Calculated properties

compound  symmetry  system  functional  work function [eV]
KSr2Ir  R-3m  (0001) surface, another cut  r2SCAN+rVV10  2.24
Po2Te3(01-15) surface  R-3m  -  DFT (PBEsol)  4.56
Li2HfPt2Au(111) surface  P4/mmm  -  r2SCAN meta-GGA  3.80
ErScNb2Ru4  P4/mmm  (111) surface  r2SCAN meta-GGA  3.57